Simulation summary

hexagonal Ca$_3$N (P6$_3$/mcm, No. 193), neutral N vacancy, 24-atom cell
functional: hybrid DFT (HSE06)
density of states N(E) averaged over approximately E$_F$ ± 0.4 eV: 0.475 states/eV per atom

rhombohedral Rh$_2$AgSn$_4$ (R$\bar{3}$m, No. 166), substitutional Pt on the Rh site, 1 in 8
functional: hybrid DFT (HSE06)
density of states N(E) averaged over approximately E$_F$ ± 0.4 eV: 0.328 states/eV per atom

orthorhombic Ca$_2$NiZn$_7$ (C222, No. 21), substitutional Ag on the Zn site (site 2 of 5), 1 in 21
functional: DFT (PBEsol)
remark: doubtful
density of states N(E) averaged over approximately E$_F$ ± 0.4 eV: 0.462 states/eV per atom

Zr3AlC2 MAX phase (P63/mmc), Y substituting for Zr (6-fold site), 1 in 18
functional: DFT (PBEsol)
density of states N(E) averaged over approximately E$_F$ ± 0.4 eV: 0.349 states/eV per atom

monoclinic Ru$_2$Rh$_3$Pt$_2$ (C2/m, No. 12)
functional: DFT-LDA
density of states N(E) averaged over approximately E$_F$ ± 0.4 eV: 1.247 states/eV per atom

orthorhombic TiV$_2$Si$_6$ (C222, No. 21), substitutional Fe on the vanadium site, 1 in 8
functional: DFT (PBEsol)
density of states N(E) averaged over approximately E$_F$ ± 0.4 eV: 0.411 states/eV per atom

hexagonal Ti$_{10}$Ga$_3$As$_3$ (P$\bar{6}$2m, No. 189), substitutional Hf on the Ti site (next to 2 As, 3 Ga and 10 Ti), 1 in 20
functional: DFT (r2SCAN)
density of states N(E) averaged over approximately E$_F$ ± 0.4 eV: 0.679 states/eV per atom

monoclinic Hf$_4$SiC$_2$ (P2$_1$/m, No. 11), substitutional B on the C site, 1 in 8
functional: hybrid DFT (HSE06)
density of states N(E) averaged over approximately E$_F$ ± 0.4 eV: 0.316 states/eV per atom